Simulation summary

Mg5In2Sn2 [C2/m], (001) surface, 12.4 Å film by SOGGA → E_vac − EF 3.66 eV
Zr5AgIn4 [P4/mmm] by PBEsol → bulk modulus B 107 GPa
FrNa2P [Pmmn] by PET-MAD-S 1.6 (machine-learned potential) → G_VRH 8.15 GPa, Hill Young's modulus EH 21.54 GPa, Poisson's ratio νH in the Hill approximation 0.321, polycrystalline P-wave velocity 2.828 km s⁻¹, vt (polycrystal) 1.452 km s⁻¹, Debye temperature from elastic constants 152.2 K
Cd3Hg2ZnTe6 [No. 6], neutral Te interstitial (Te_i), 24-atom supercell, referenced to the pure elements by PET-OMAD-S (machine-learned potential) (remark: doubtful: the cell, or its vacuum, may be too small for this result) → defect formation enthalpy ΔHf 1.23 eV